DFT results

hexagonal FrV3O6(TeO3)2 (P6_3) / DFT (r2SCAN) / minimum principal strain per unit electric field along the polar axis 1.1 pC/N / largest squared coupling factor of the thickness-shear mode 0.4 % / maximum effective transverse piezoelectric coefficient e31,f 0.46 C/m2 / maximum piezoelectric energy-harvesting FOM (e31,f)²/(ε_0ε_r) 2.3 GPa
hexagonal Ti3C2N (P6_3/mmc) / DFT (r2SCAN) / enthalpy of formation -1.26 eV atom⁻¹
TiP-type ZrAs / r²SCAN+rVV10 / energy width of the hyperbolic regime 0.00 eV / CIELAB chroma C*_ab 10 / CIE L* 74 / redness (a*) 4 / yellowness (b*) 9 / lowest of the three principal plasma energies 2.35 eV
hexagonal TaNbS4 (P-6m2) / r²SCAN+rVV10 / volume 19.5 Å^3/atom
LiNbO3-type MnSnO3 / r²SCAN+U / enthalpy of formation -1.97 eV atom⁻¹
orthorhombic Zn2NF (Pmc2_1) / r²SCAN+rVV10 / volume 13.0 Å^3/atom
HfSb (P213) / anisotropic Eliashberg theory in PBEsol / superconducting critical temperature T_c (anisotropic Migdal–Eliashberg) 0.0 K
SrLa4Ti4O15 (P-3c1) / DFT (r2SCAN) / static ε_r 74.0 [experiment: static permittivity = 43.7 (ceramic, microwave frequency)]
monoclinic PtO(SO4) (C2/c) / DFT (LDA) / magnetic moment per atom 0.00 μB per atom
tetragonal KTa2Nb2O6 (P4/mmm) / r²SCAN, from the optical spectrum / free-carrier plasma frequency ω_p 3.42 eV
tetragonal Ho2CdSb4 (P-4m2) / r²SCAN+rVV10 / volume 27.4 Å^3/atom
double perovskite Cs2NaSbCl6 (Fm-3m) / hybrid DFT (HSE06) / magnetic moment per atom 0.00 μB per atom